Task: estimate the r2SCAN result for an In atom (neighbours O at 2.03, 2.04, 2.10, 2.22 and 2.53 Å; nearest metal Zn at 3.04 Å; 2.27 Å from the defect) at an O vacancy (charge +2; the missing O was bonded to 2 In and 2 Zn; nearest metals Zn at 1.8 Å, In at 2.3 Å, Zn at 2.9 Å, In at 2.9 Å and Zn at 3.2 Å) in amorphous indium gallium zinc oxide with an atomic ratio of In:Ga:Zn = 2:1:2 (remark: such values missed their lab check, which had only other elements; a learned potential made the glass).
Answer: C_Q (e²qQ/h) of ¹¹⁵In -377 MHz and electric field gradient asymmetry parameter 0.55

Q: What does RPBE give for cubic MgO in Fm-3m, cubic (in tension along [110], other stresses relaxed)?
A: The true stress at 1% elongation is 2.66 GPa, the true stress at 2.5% elongation is 6.29 GPa, the true stress at 5% elongation is 11.5 GPa, the true stress at 7.5% elongation is 15.7 GPa, the true stress at 10% elongation is 19.1 GPa and the true stress at 12.5% elongation is 21.7 GPa.

Task: estimate the optB88-vdW//r²SCAN+rVV10 result for the reaction C6H9* + H2 → hexyne + H* at a full inhibitor layer of 3-hexyne (bound by hexyne → C6H9* + ½ H2; 2.7 per nm²) on bare copper(111) (1.48 nm² cell) (remark: r2SCAN+rVV10 missed its lab check on layers' densities and losses).
Answer: adsorbed-product state energy with respect to the isolated reactants -1.02 eV, overall energy change of reaction from isolated reactants to isolated products 0.27 eV and energy of desorption of the volatile product 1.30 eV

Q: What does r²SCAN+rVV10 give for a superlattice of alternating (111) layers of perovskite SrTiO₃ and SrZrO₃ (2 and 2 cation planes in turn, stress-free, space group Pc) (remark: not checked against measurements)?
A: The calculated electronic band gap is 3.01 eV.

Task: estimate the ωB97M-V/SMD//B3LYP-D4 result for the second transition state in the aqueous cleavage of the Si-Sn bond of SiH3-SnH3 (a cluster model of SiGeSn) by OH⁻ (3 further explicit waters, etchant at 1 mol/L, associative path; at this point: Si-Sn breaks).
Answer: Wiberg bond order between the central Si and the leaving Sn 0.77, IAO net charge q(Si) of the central atom 0.63 e and IAO charge on the leaving Sn 0.26 e

Q: What does RPBE on rescaled r²SCAN geometries give for an interstitial bromine atom in orthorhombic TiSi₂ in Fddd, orthorhombic (Br takes a site of Si and pushes that atom out, under 1 bar each of HBr and H2, if no compound forms) (remark: not checked against measurements)?
A: The log₁₀ solubility of Br (Br/host atomic ratio) at 100 °C is -70.6, the log₁₀ solubility of Br (Br/host atomic ratio) at 400 °C is -41.5 and the log₁₀ solubility of Br (Br/host atomic ratio) at 800 °C is -27.9.

Q: What does r²SCAN-D4//ωB97X-D3(BJ) give for gaseous SiH2(OEt) (name: ethoxodihydridosilicon) (remark: not checked against measurements)?
A: The vertical IP is 8.03 eV, the adiabatic ionization energy is 7.03 eV, the vertical electron affinity is 0.44 eV, the adiabatic electron affinity (AEA) is 1.16 eV and the E(neutral) − E(anion) at the anion's equilibrium geometry is 1.84 eV.

Q: What does RPBE + transition-state theory with r²SCAN vibrations give for CuAl in C2/m (0.2 at.% excess Al, cell with β = 125°) (remark: the same calculation in r2SCAN missed its lab check on diffusion in compounds; leaves out a mechanism that could be faster; a lower path may exist)?
A: The diffusion activation energy Q of Cu in the c direction at 300 °C (net atomic transport, not tracer) is 1.21 eV, the log₁₀ of the c-axis Cu diffusivity for net mass transport (not the tracer diffusivity) in cm²/s at 100 °C is -19.4, the log₁₀ of the c-axis Cu diffusivity for net mass transport (not the tracer diffusivity) in cm²/s at 300 °C is -13.6 and the log₁₀ of the c-axis Cu diffusivity for net mass transport (not the tracer diffusivity) in cm²/s at 400 °C is -12.0.

Task: estimate the rev-vdW-DF2 result for the band of the O-H stretch of OH bonded to Si (2 modes per cell) at the reacting site before the step O-H* + MoO2Cl2 → O-MoO2Cl* + HCl on Si(100)-(2×1) with 0.5 ML OH and 0.5 ML H (one of each on every dimer, OH all on one side of the row) (1.2 nm² cell).
Answer: intensity-weighted band center in the harmonic approximation 3650 cm-1

Task: estimate the rev-vdW-DF2 result for interstitial hydrogen just below the Co/Si-terminated (100) surface of CoSi (1.3 H atoms/nm², most stable site up to 2.15 Å deep).
Answer: H vib. freq. (fixed host, min. of 3 modes) 860 cm-1, frequency ν of the second stiffest of the three localized H modes with the host held fixed 1091 cm-1 and largest of the three hydrogen vibration frequencies in the rigid-lattice approximation 1378 cm-1

Q: What does BEEF-vdW + harmonic transition-state theory on rescaled rev-vdW-DF2 geometries and vibrations give for inward diffusion of C at the Ru(0001) surface (1.7 C atoms/nm², from its most stable site up to 2.15 Å deep to that 2.15 to 4.3 Å deep)?
A: The decadic logarithm of the 200 °C rate coefficient in s⁻¹ is -12.2, the decadic logarithm of the 300 °C rate coefficient in s⁻¹ is -7.8 and the decadic logarithm of the 400 °C rate coefficient in s⁻¹ is -4.8.

Q: What does LC-ωPBE-D3(BJ)/SMD//B3LYP-D4 give for H₂SO₄-induced splitting of In(OH)₂(H₂O)-OIn(OH)₂(H₂O) (In₂O₃ model cluster) at its In–O bond under aqueous conditions (3 further explicit waters, etchant at 1 mol/L, its parts already together, a path on which the metal first binds the new group) (remark: this method missed its lab check; the metal has fewer neighbors than in many solids, so may react far more easily than its film; the metal may hold too few waters; ωB97M-V's barriers on metals are below measured ones; forms with a further bridge, which can be much lower, were left out)?
A: The ΔG‡ at 25 °C (maximum rise in G from the reactants or any prior minimum) is 55.3 kJ mol⁻¹ and the log10 of the Eyring rate constant per bond (s⁻¹) at 25 °C and 1 M preassociated etchant is 3.1.

Task: estimate the ωB97M-V//ωB97X-D3(BJ) result for gaseous Ru(PF3)2⁺ (cation of: bis(trifluorophosphine)ruthenium).
Answer: multiplicity of the electronic ground state 2

Task: estimate the PBEsol on r²SCAN+rVV10 geometries result for a rutile TiO₂/GeO₂ (100) superlattice (1 and 1 cation planes in turn, stress-free, space group Cmmm, the ideal rutile cell's axes) (remark: not checked against measurements).
Answer: mean Born effective charge Z*aa of Ti 4.86 e, bb component of the Born effective charge tensor averaged over Ti sites 4.86 e, mean Born effective charge Z*cc of Ti 7.57 e, mean Born effective charge Z*aa of Ge 5.14 e, bb component of the Born effective charge tensor averaged over Ge sites 5.14 e and mean Born effective charge Z*cc of Ge 4.45 e

Task: estimate the HSE06-D3(BJ)//r²SCAN+rVV10 result for the etch step (*CH2)(*O)2SiF + HF(g) + NH3(g) → (*CH2)(*O)SiF2 + *OH + NH3(g) (HF breaking the Si-O back bond, with NH3 as the proton's relay; CH2 in place of one of the site's O neighbours) on α-cristobalite SiO2(101) with 4.9 single silanols per nm² (1.63 nm² cell) (remark: r2SCAN+rVV10 missed its lab check on barriers; a better way to the gas may need less; a lower adsorbed state, with the proton already passed, may exist).
Answer: overall Ea (max. rise from any state to a later one, incl. desorption) 1.75 eV

Task: estimate the r2SCAN result for a nitrogen dopant on an oxygen site neighboring an interstitial hydrogen atom in anatase TiO₂ in I4₁/amd, tetragonal (charge 0) (remark: such values missed their lab check).
Answer: O 1s core-electron binding energy shift ΔCEBE referenced to defect-free bulk (initial-state model, mean of 2 atoms at a distance of 2.4 Å from the defect centre) -0.06 eV, O 1s core-electron binding energy shift ΔCEBE referenced to defect-free bulk (initial-state model, mean of 3 atoms at a distance of 2.7 Å from the defect centre) -0.03 eV, initial-state O 1s core-level shift ΔEB with respect to the perfect crystal for the atom at 2.9 Å from the defect centre 0.04 eV, O 1s core-electron binding energy shift ΔCEBE referenced to defect-free bulk (initial-state model, mean of 2 atoms at a distance of 3.1 Å from the defect centre) -0.01 eV and O 1s core-electron binding energy shift ΔCEBE referenced to defect-free bulk (initial-state model, mean of 2 atoms at a distance of 3.3 Å from the defect centre) 0.08 eV

Q: What does a collision-limit estimate on r²SCAN-D4//PBE0-D3(BJ) give for the gas-phase reaction ZrCp2F2 → ZrCp2F + F (remark: not checked against measurements)?
A: The upper limit of log10 k∞ (k∞ in s⁻¹) at 200 °C is -46.1, the upper limit of log10 k∞ (k∞ in s⁻¹) at 300 °C is -34.9 and the upper limit of log10 k∞ (k∞ in s⁻¹) at 400 °C is -27.1.

Task: estimate the r2SCAN result for an In atom (bonded to 5 O; to 6 O without the defect; 2.51 Å from the defect) at an O vacancy holding one H (charge +1; as H on metal; the missing O was bonded to 1 In and 2 Zn; nearest metals Zn at 2.0 Å, Zn at 2.2 Å, In at 2.5 Å, Zn at 3.0 Å and In at 3.1 Å) in amorphous indium gallium zinc oxide with an atomic ratio of In:Ga:Zn = 2:1:3 (remark: such values missed their lab check, which had only other elements; a learned potential made the glass).
Answer: C_Q (e²qQ/h) of ¹¹⁵In -363 MHz and electric field gradient asymmetry parameter 0.37

Task: estimate the r2SCAN result for a metal with a share of the trapped electrons at an O vacancy (charge 0) in InGaZnO₄ (amorphous) (remark: such values missed their lab check; a learned potential made the glass; some sites may ionize in a larger cell; some sites include a lasting rearrangement of the glass).
Answer: arithmetic mean of the unsigned ⁶⁷Zn quadrupole couplings C_Q (eQV_zz/h) at 23 such zinc sites 21.4 MHz, ⁶⁷Zn C_Q magnitude (min of 23 Zn sites) 8.9 MHz, unsigned ⁶⁷Zn QCC (C_Q), max. over 23 Zn sites 50.2 MHz, spread (1 s.d.) in the absolute value of the nuclear quadrupole coupling constant C_Q of ⁶⁷Zn among 23 sites where the atom is zinc 10.6 MHz, size of the quadrupole coupling C_Q of ⁶⁷Zn (mean over the 3 sites where it's bonded to 2 O) 38.1 MHz and size of the quadrupole coupling C_Q of ⁶⁷Zn (mean over the 17 sites where it's bonded to 3 O) 20.1 MHz

Q: What does scalar-relativistic r²SCAN give for a pair of neutral H and Ti atoms in vacuum (lowest electronic state found, relative to the separate atoms) (remark: not checked against measurements; r2SCAN's free Ti atom has a configuration that isn't the lowest in CCSD(T))?
A: The E_int at R = 0.35 Å is 179.8 eV, the E_int at R = 0.4 Å is 128.1 eV, the E_int at R = 0.45 Å is 92.81 eV, the E_int at R = 0.5 Å is 68.33 eV, the E_int at R = 0.6 Å is 38.88 eV and the E_int at R = 0.7 Å is 23.26 eV.

Q: What does CCSD(T)//ωB97X-D3(BJ) give for dissociative electron attachment to gas-phase AsO₂H yielding AsO₂⁻ + H (remark: not checked against measurements)?
A: The thermochemical threshold at 0 K is -1.01 eV.

Task: estimate the RPBE + Boltzmann transport result for CaPt5 in P6/mmm (remark: the same calculation in r2SCAN missed its lab check).
Answer: phonon-limited electron mean free path at 295 K along the a axis, calculated as ρλ divided by the phonon-limited resistivity 6.55 nm, phonon-limited electron mean free path at 295 K along the c axis, calculated as ρλ divided by the phonon-limited resistivity 5.88 nm, electron mean free path along [100], weighted by contribution to the current, at 295 K 7.30 nm and λe along c (current-weighted, T = 295 K) 6.56 nm

Q: What does r²SCAN+rVV10 give for the reaction O-H* + Ru(EtCp)2 → O-Ru(EtCp)* + EtCpH (Ru(EtCp)2 = bis(ethylcyclopentadienyl)ruthenium) at a full inhibitor layer of butylphosphonic acid (bound by BuPO3H2 + OH* → PC4H10O3* + H2O; 1.4 per nm²), less one molecule per cell, on amorphous WO₃ with 4.1 OH/nm² (model of the native oxide on W) (1.46 nm² cell) (remark: not checked against measurements; from a constrained structure, not a true saddle; one patch of a glass that a learned potential made)?
A: The saddle-point energy relative to the isolated reactants is -0.24 eV, the activation energy from the adsorbed state is 1.13 eV and the transition-state destabilization by the inhibitor (positive if raised), inhibited minus uninhibited surface at their respective best sites is -0.11 eV.

Q: What does r²SCAN-D4//ωB97X-D3(BJ) give for gaseous ZrF4(thf) (name: tetrafluoro(tetrahydrofuran)zirconium) (remark: not checked against measurements; the ion is at best metastable)?
A: The E(neutral) − E(anion) at the anion's equilibrium geometry is 1.03 eV.